DFT results

r²SCAN, from the optical spectrum run on Li3MgPd2Ge2 (R3m, No. 160) finished: Drude plasma energy ħω_p = 6.89 eV
r²SCAN, from the optical spectrum run on Li15Cu8Si6 (P-3, No. 147), wavelength: 633, thickness: 10 finished: Drude plasma energy ħω_p = 4.31 eV
r²SCAN, from the optical spectrum run on Li2CdSb (Fm-3m) finished: Drude plasma energy ħω_p = 6.34 eV
r²SCAN+rVV10, from the optical spectrum run on Ca3PbF4 (P4/mmm, No. 123) finished: Drude plasma energy ħω_p = 4.32 eV
r²SCAN, from the optical spectrum run on BaMg3In (I4mm, No. 107) finished: Drude plasma energy ħω_p = 4.03 eV
r²SCAN, from the optical spectrum run on Li2Zr5S8 (C2/m) finished: Drude plasma energy ħω_p = 3.81 eV
PBEsol, from the optical spectrum run on B2 RuAl (Pm-3m, No. 221), wavelength: 800, thickness: 10 finished: Drude plasma energy ħω_p = 7.87 eV
PBEsol, from the optical spectrum run on ScRu3C (Pm-3m, No. 221), wavelength: 450, thickness: 10 finished: Drude plasma energy ħω_p = 4.30 eV
r²SCAN, from the optical spectrum run on Mg3CuZn5 (P-3m1) finished: Drude plasma energy ħω_p = 6.33 eV
r²SCAN, from the optical spectrum run on Na2LiAu (Cmme, No. 67) finished: Drude plasma energy ħω_p = 5.48 eV
r²SCAN, from the optical spectrum run on Sc4Se5 (I4/m, No. 87) finished: Drude plasma energy ħω_p = 3.58 eV
r²SCAN+rVV10, from the optical spectrum run on Ba2SnBi2 (Immm) finished: Drude plasma energy ħω_p = 3.17 eV
PBEsol, from the optical spectrum run on Al6Si4Sb (R-3c, No. 167), wavelength: 350, thickness: 10 finished: Drude plasma energy ħω_p = 5.78 eV
r²SCAN, from the optical spectrum run on Cu3Te2 (P4mm, No. 99) finished: Drude plasma energy ħω_p = 3.76 eV
r²SCAN, from the optical spectrum run on AcSbTe (P4/nmm, No. 129) finished: Drude plasma energy ħω_p = 4.23 eV
r²SCAN, from the optical spectrum run on Mg5Ga3 (P63/mcm) finished: Drude plasma energy ħω_p = 5.70 eV
r²SCAN, from the optical spectrum run on TiReMn (P-3m1, No. 164) finished: Drude plasma energy ħω_p = 4.21 eV
r²SCAN+rVV10, from the optical spectrum run on NaTe3 (Cmcm, No. 63) finished: Drude plasma energy ħω_p = 7.78 eV
r²SCAN, from the optical spectrum run on Zr2Ni3Si4 (Cmce) finished: Drude plasma energy ħω_p = 3.08 eV
r²SCAN, from the optical spectrum run on Na4Bi2Te (C2/m, No. 12), wavelength: 633, thickness: 10 finished: Drude plasma energy ħω_p = 2.01 eV
PBEsol, from the optical spectrum run on TiIrSn4 (P4/nbm), wavelength: 633, thickness: 10 finished: Drude plasma energy ħω_p = 2.85 eV
PBEsol, from the optical spectrum run on LiCaMg (Imma, No. 74), wavelength: 350, thickness: 10 finished: Drude plasma energy ħω_p = 5.13 eV
r²SCAN+rVV10, from the optical spectrum run on rock-salt GaTe (Fm-3m) finished: Drude plasma energy ħω_p = 7.76 eV
r²SCAN, from the optical spectrum run on Y2PtAg (Fm-3m, No. 225) finished: Drude plasma energy ħω_p = 5.22 eV
r²SCAN+rVV10, from the optical spectrum run on SrAgPb (P63/mmc), wavelength: 633, thickness: 10 finished: Drude plasma energy ħω_p = 4.37 eV
r²SCAN, from the optical spectrum run on Ni4Ga3Si (R3, No. 146) finished: Drude plasma energy ħω_p = 4.20 eV
r²SCAN, from the optical spectrum run on 312 MAX phase Hf3SnC2 finished: Drude plasma energy ħω_p = 4.66 eV
PBE, from the optical spectrum run on PdAuAl4 (P4/mmm), wavelength: 633, thickness: 10 finished: Drude plasma energy ħω_p = 7.78 eV
r²SCAN, from the optical spectrum run on o-MAX ScMo2AlC2 finished: Drude plasma energy ħω_p = 2.83 eV
r²SCAN+rVV10, from the optical spectrum run on Y2ThSe4 (Cmmm, No. 65) finished: Drude plasma energy ħω_p = 3.65 eV
r²SCAN, from the optical spectrum run on BaAlSi (P-6m2) finished: Drude plasma energy ħω_p = 3.37 eV
r²SCAN, from the optical spectrum run on K3Cd16 (P4/nnc, No. 126), wavelength: 800, thickness: 10 finished: Drude plasma energy ħω_p = 5.81 eV